First-principles data

Crystal & Symmetry & Case & Functional & Remark & Result \\
\hline
MgCdTe$_{2}$ & No. 8 & - & r2SCAN+rVV10 & - & average vibrational frequency of the magnesium atoms 229 1/cm; average vibrational frequency of the cadmium atoms 94 1/cm; average vibrational frequency of the tellurium atoms 100 1/cm \\
Sr2ZnWO6 & Fm-3m & holes & r2SCAN + SOC & - & maximum S²σ/τ at 300 K 49 ×10¹⁰ W/(m K² s); maximum S²σ/τ at 600 K 98 ×10¹⁰ W/(m K² s); maximum S²σ/τ at 900 K 120 ×10¹⁰ W/(m K² s) \\
Y2Ti2O5Se2 & I4/mmm & electrons & r2SCAN + SOC & The undoped crystal's own electrons and holes change the coefficient by 10 μV/K or more up to 10¹⁹ per cm³ at 600 K and up to 10²⁰ at 900 K, and the second set's often at heavier doping and lower temperature too. Those values hang on the gap, and on giving electrons and holes the same relaxation time. r2SCAN usually makes a gap too narrow. HSE06 gives these bands a gap of 1.13 eV & Seebeck coefficient at 900 K and a carrier concentration of 1e+18 cm⁻³ -83 uV/K; Seebeck coefficient at 900 K and a carrier concentration of 1e+19 cm⁻³ -160 uV/K; Seebeck coefficient at 900 K and a carrier concentration of 1e+20 cm⁻³ -256 uV/K; Seebeck coefficient at 900 K and a carrier concentration of 1e+21 cm⁻³ -88 uV/K \\
Ba$_{2}$ZnHfS$_{5}$ & No. 36 & - & r2SCAN and r2SCAN+rVV10 & - & highest polar longitudinal optical phonon frequency 352 1/cm \\
monoclinic ClMoO4Tb & C2/m & free holes & r2SCAN + SOC & - & maximum S²σ/τ at 300 K 25 ×10¹⁰ W/(m K² s); maximum S²σ/τ at 600 K 34 ×10¹⁰ W/(m K² s); maximum S²σ/τ at 900 K 38 ×10¹⁰ W/(m K² s) \\
FePdSbO$_{6}$ & No. 163 & calculated at 300 K & r2SCAN+U & - & phonon frequency below which 50% of the heat is carried 87 1/cm; phonon frequency below which 90% of the heat is carried 228 1/cm \\
Y$_{3}$CuSnS$_{7}$ & No. 173 & n-type conduction & r2SCAN + SOC & - & Seebeck coefficient at 300 K and a carrier concentration of 1e+18 cm⁻³ -546 uV/K; Seebeck coefficient at 300 K and a carrier concentration of 1e+19 cm⁻³ -349 uV/K; Seebeck coefficient at 300 K and a carrier concentration of 1e+20 cm⁻³ -166 uV/K; Seebeck coefficient at 300 K and a carrier concentration of 1e+21 cm⁻³ -48 uV/K \\
Zn$_{4}$MnTe$_{4}$Se & No. 82 & - & r2SCAN+rVV10 & - & phonon cutoff frequency 220 1/cm; highest LO phonon frequency at Γ 220 1/cm; average phonon wavenumber 133 1/cm; Debye temperature from the mean lattice vibrational frequency 255 K; largest phonon band gap 13 1/cm; zero-point energy 24.7 meV/atom \\